According to r2SCAN + spin-orbit coupling, Zr2HgBr4 (C2/m) has a valence spin splitting of 0.00 meV, a valence spin splitting coefficient α of 0.00 eV Å, a conduction spin splitting of 0.00 meV and a conduction spin splitting coefficient α of 0.00 eV Å. At the r2SCAN + spin-orbit coupling level, V2AlBiO8 (P-3m1) shows a valence spin splitting of 0.00 meV, a valence spin splitting coefficient α of 0.00 eV Å, a conduction spin splitting of 0.00 meV and a conduction spin splitting coefficient α of 0.00 eV Å. At the r2SCAN + spin-orbit coupling level, CuLiK2H4 (Fddd) shows a valence spin splitting of 0.00 meV, a valence spin splitting coefficient α of 0.00 eV Å, a conduction spin splitting of 0.00 meV and a conduction spin splitting coefficient α of 0.00 eV Å. At the r2SCAN + spin-orbit coupling level, RaPb2C2O6F2 (R-3m) shows a valence spin splitting of 0.00 meV, a valence spin splitting coefficient α of 0.00 eV Å, a conduction spin splitting of 0.00 meV and a conduction spin splitting coefficient α of 0.00 eV Å. According to r2SCAN + spin-orbit coupling, C14H12N6S2 (P-1) has a valence spin splitting of 0.00 meV, a valence spin splitting coefficient α of 0.00 eV Å, a conduction spin splitting of 0.00 meV and a conduction spin splitting coefficient α of 0.00 eV Å. According to r2SCAN + spin-orbit coupling, CaTl3Na3Cl8 (R-3m) has a valence spin splitting of 0.00 meV, a valence spin splitting coefficient α of 0.00 eV Å, a conduction spin splitting of 0.00 meV and a conduction spin splitting coefficient α of 0.00 eV Å. At the r2SCAN + spin-orbit coupling level, Au2AgKF8 (I-4) shows a valence spin splitting of 7 meV and a conduction spin splitting of 7 meV. According to r2SCAN + spin-orbit coupling, CdC4O4·2H2O (P21/c) has a valence spin splitting of 0.00 meV, a valence spin splitting coefficient α of 0.00 eV Å, a conduction spin splitting of 0.00 meV and a conduction spin splitting coefficient α of 0.00 eV Å. At the r2SCAN + spin-orbit coupling level, CuScSnS3 (Pnma) shows a valence spin splitting of 0.00 meV, a valence spin splitting coefficient α of 0.00 eV Å, a conduction spin splitting of 0.00 meV and a conduction spin splitting coefficient α of 0.00 eV Å. According to r2SCAN + spin-orbit coupling, Ag2SrTe2 (C2/c) has a valence spin splitting of 0.00 meV, a valence spin splitting coefficient α of 0.00 eV Å, a conduction spin splitting of 0.00 meV and a conduction spin splitting coefficient α of 0.00 eV Å. At the r2SCAN + spin-orbit coupling level, TlNa2CsCl6 (R3) shows a valence spin splitting of 7 meV and a conduction spin splitting of 0.00 meV. At the r2SCAN + spin-orbit coupling level, SnCaTeO6 (P312) shows a valence spin splitting of 6 meV and a conduction spin splitting of 0.00 meV. According to r2SCAN + spin-orbit coupling, MgFrBr3 (P6_3/mmc) has a valence spin splitting of 0.00 meV, a valence spin splitting coefficient α of 0.00 eV Å, a conduction spin splitting of 0.00 meV and a conduction spin splitting coefficient α of 0.00 eV Å. According to r2SCAN + spin-orbit coupling, C32H16I2N8Sn (P-1) has a valence spin splitting of 0.00 meV, a valence spin splitting coefficient α of 0.00 eV Å, a conduction spin splitting of 0.00 meV and a conduction spin splitting coefficient α of 0.00 eV Å. At the r2SCAN + spin-orbit coupling level, RbAsH2 (Pmmn) shows a valence spin splitting of 0.00 meV, a valence spin splitting coefficient α of 0.00 eV Å, a conduction spin splitting of 0.00 meV and a conduction spin splitting coefficient α of 0.00 eV Å. According to r2SCAN + spin-orbit coupling, Y2GeI2 (R-3m) has a valence spin splitting of 0.00 meV, a valence spin splitting coefficient α of 0.00 eV Å, a conduction spin splitting of 0.00 meV and a conduction spin splitting coefficient α of 0.00 eV Å. At the r2SCAN + spin-orbit coupling level, C11H20AuClN2 (C2/c) shows a valence spin splitting of 0.00 meV, a valence spin splitting coefficient α of 0.00 eV Å, a conduction spin splitting of 0.00 meV and a conduction spin splitting coefficient α of 0.00 eV Å. At the r2SCAN + spin-orbit coupling level, C13H13N5O6 (P-1) shows a valence spin splitting of 0.00 meV, a valence spin splitting coefficient α of 0.00 eV Å, a conduction spin splitting of 0.00 meV and a conduction spin splitting coefficient α of 0.00 eV Å. According to r2SCAN + spin-orbit coupling, AgCs2HCl6 (P4_2/mnm) has a valence spin splitting of 0.00 meV, a valence spin splitting coefficient α of 0.00 eV Å, a conduction spin splitting of 0.00 meV and a conduction spin splitting coefficient α of 0.00 eV Å. At the r2SCAN + spin-orbit coupling level, Li2(NH3BH3)(BH4)2 (Pnma) shows a valence spin splitting of 0.00 meV, a valence spin splitting coefficient α of 0.00 eV Å, a conduction spin splitting of 0.00 meV and a conduction spin splitting coefficient α of 0.00 eV Å. According to r2SCAN + spin-orbit coupling, NbLiF6 (R-3) has a valence spin splitting of 0.00 meV, a valence spin splitting coefficient α of 0.00 eV Å, a conduction split off energy of 0.13 eV, a conduction spin splitting of 0.00 meV and a conduction spin splitting coefficient α of 0.00 eV Å. According to r2SCAN + spin-orbit coupling, Ba2Sr2Bi2O (I4/mmm) has a valence spin splitting of 0.00 meV, a valence spin splitting coefficient α of 0.00 eV Å, a conduction spin splitting of 0.00 meV and a conduction spin splitting coefficient α of 0.00 eV Å. At the r2SCAN + spin-orbit coupling level, C12H12N2S2 (P2_1/c) shows a valence spin splitting of 0.00 meV, a valence spin splitting coefficient α of 0.00 eV Å, a conduction spin splitting of 0.00 meV and a conduction spin splitting coefficient α of 0.00 eV Å. According to r2SCAN + spin-orbit coupling, Ba4B11O20F (Cmc21) has a valence spin splitting of 0.00 meV and a conduction spin splitting of 0.00 meV. According to r2SCAN + spin-orbit coupling, AuF3 (P6_122) has a valence spin splitting of 21 meV, a conduction spin splitting of 14 meV and a conduction spin splitting coefficient α of 0.22 eV Å. At the r2SCAN + spin-orbit coupling level, Na2MoO4 (Fd-3m) shows a valence spin splitting of 0.00 meV, a valence spin splitting coefficient α of 0.00 eV Å, a conduction spin splitting of 0.00 meV and a conduction spin splitting coefficient α of 0.00 eV Å. According to r2SCAN + spin-orbit coupling, K2MgBr3F (Immm) has a valence spin splitting of 0.00 meV, a valence spin splitting coefficient α of 0.00 eV Å, a conduction spin splitting of 0.00 meV and a conduction spin splitting coefficient α of 0.00 eV Å. According to r2SCAN + spin-orbit coupling, In2Na2GeSe6 (Cc) has a valence spin splitting of 32 meV, a valence spin splitting coefficient α of 0.42 eV Å, a conduction spin splitting of 0.00 meV and a conduction spin splitting coefficient α of 0.06 eV Å. According to r2SCAN + spin-orbit coupling, Pb3BaBr4F4 (P4mm) has a valence spin splitting of 17 meV, a valence spin splitting coefficient α of 0.15 eV Å, a conduction spin splitting of 0.00 meV and a conduction spin splitting coefficient α of 0.14 eV Å. At the r2SCAN + spin-orbit coupling level, Cu2CaSrH6 (C2/c) shows a valence spin splitting of 0.00 meV, a valence spin splitting coefficient α of 0.00 eV Å, a conduction spin splitting of 0.00 meV and a conduction spin splitting coefficient α of 0.00 eV Å. According to r2SCAN + spin-orbit coupling, Nb2BaXe5F22 (Fmmm) has a valence spin splitting of 0.00 meV, a valence spin splitting coefficient α of 0.00 eV Å, a conduction spin splitting of 0.00 meV and a conduction spin splitting coefficient α of 0.00 eV Å. At the r2SCAN + spin-orbit coupling level, ThNH (F-43m) shows a valence spin splitting of 600 meV and a conduction spin splitting of 0.00 meV.